formula & space group & system & method & remark & result \\
\hline
Lu$_{4}$Zr$_{3}$O$_{12}$ & P1, #1 & point defect Lu$_{i}$ & r2SCAN with HSE06 band edges & further charges may be stable & E$_{ZPL}$ (hole capture, initial charge +2) 4.33 eV; relaxation energy for hole capture in charge state +2 0.93 eV; ⟨ħω⟩ (h⁺ capture, initial q = +2) 63 meV; lower-bound Huang-Rhys factor for capture of a hole by the defect with charge +2 14.8; classical barrier for nonradiative hole capture in charge state +2 3.08 eV; E$_{em}$ (radiative h⁺ capture, initial charge +2) 3.39 eV \\
Cu$_{2}$CdSiSe$_{3}$S & Cm, #8 & point defect Li$_{Cd}$ & HSE06 & - & charge-state transition level (0/−) referenced to the VBM 0.08 eV; charge-state transition level (0/−) under the CBM 1.60 eV \\
polar orthorhombic HfO$_{2}$ & - & Mn diffusing interstitially, q = +3, unpaired electrons: 4 & RPA+ on r2SCAN's orbitals & r2SCAN's barrier changed by +0.44 eV from the smaller supercell to the larger, so it may not be converged in the cell's size; this method missed its lab check & migration barrier along [0 0 1] 2.35 eV \\
strontianite (SrCO$_{3}$) & - & point defect Li$_{Sr}$ & DD-RSH-CAM & further charges may be stable & charge-state transition level (0/−) referenced to the VBM 2.56 eV; charge-state transition level (0/−) under the CBM 6.86 eV \\
Fe$_{7}$SnN$_{2}$(001) slab & P4/mmm, #123 & top layer FeSn, then N and, on the other side, top layer N, then 2 Fe & r²SCAN & - & average surface formation energy 0.91 J/m2; mean surface stress (f$_{xx}$ + f$_{yy}$)/2 (tension positive) 0.7 N/m \\
Ba$_{3}$MoO$_{6}$ & C2/m, #12 & point defect V$_{O}$, 4i, frac. coords. 0.3 0 0.2, growth conditions minimizing the defect's E$_{form}$ & r2SCAN with HSE06 band edges & further charges may be stable; The perfect crystal gains by a distortion that a defect or a carrier set off in another calculation, so it is probably unstable at 0 K, and these numbers are for the undistorted form & formation energy in the +2 charge state with the Fermi level at the valence band maximum -5.33 eV; formation energy in the +1 charge state with the Fermi level at the valence band maximum -2.24 eV \\
Na2Ba2B10O17(OH)2 & C2 & (10-1) surface, ending in OH (out of BOH) over O, BaBO2, B, B (out of BOH) and BO2, from the bulk band edges & HSE06 & - & E$_{vac}$ − E$_{VBM}$ 7.33 eV \\
Ba$_{3}$Al(BO$_{3}$)$_{3}$ & R$\bar{3}$, #148 & point defect Be$_{B}$ & r2SCAN with HSE06 band edges & - & charge-state transition level (+/0) referenced to the VBM 1.22 eV; charge-state transition level (+/0) under the CBM 5.12 eV; charge-state transition level (0/−) referenced to the VBM 1.41 eV; charge-state transition level (0/−) under the CBM 4.93 eV \\
Zr$_{3}$Ge(100) slab & P4$_{2}$/n, #86 & top layer Zr, then Ge and Zr & r²SCAN & - & Δz of surface Zr (positive away from the slab center) -0.13 Å \\
α-Ga2O3 & R-3c & (0001) surface, ending in Ga over 3 O & r²SCAN & - & mean of the two principal surface stresses (tension positive) -2.7 N/m \\
NiSnF$_{6}$(10$\bar{1}$1) slab & R$\bar{3}$, #148 & top layer a half-occupied layer of Ni, then F & r2SCAN+U & - & local moment on the nickel atoms nearest the surface 1.71 Bohr magnetons \\
Na$_{5}$Hf$_{2}$F$_{13}$ & C2/m, #12 & point defect H$_{i}$, at the chemical potential limit most favorable to the defect & r2SCAN with HSE06 band edges & - & formation energy in the +1 charge state with the Fermi level at the valence band maximum -3.43 eV; formation energy in the 0 charge state with the Fermi level at the valence band maximum 3.29 eV; formation energy in the -1 charge state with the Fermi level at the valence band maximum 8.35 eV \\
Cu$_{2}$GaBS$_{4}$ & I$\bar{4}$, #82 & point defect V$_{Cu}$, 2c site (0, 0.5, 0.25), most favorable growth conditions for this defect & r2SCAN with HSE06 band edges & - & formation energy in the 0 charge state with the Fermi level at the valence band maximum 0.83 eV; formation energy in the -1 charge state with the Fermi level at the valence band maximum 1.00 eV \\
corundum (Al$_{2}$O$_{3}$) & - & C$_{Al}$-V$_{Al}$ complex & HSE06 & v_Al(+2) can rearrange into a lower defect; the host may rearrange around v_Al(+2); v_Al can rearrange into a lower defect & pairing energy for C$_{Al}^{•}$ + V$_{Al}^{••}$ -> (C$_{Al}$-V$_{Al}$)$^{•••}$ (> 0 is attractive) 0.74 eV \\
Eu$_{2}$W$_{3}$O$_{12}$(001) slab & C2/c, #15 & top layer O, then WO & r²SCAN & - & lowest empty surface level below the bottom of the conduction band 0.13 eV; mean of the two principal surface stresses (tension positive) 1.3 N/m \\
WAl$_{12}$(211) slab & Im$\bar{3}$, #204 & top layer a half-occupied layer of Al, then Al & r²SCAN & - & γ$_{surf}$ 1.29 J/m2 \\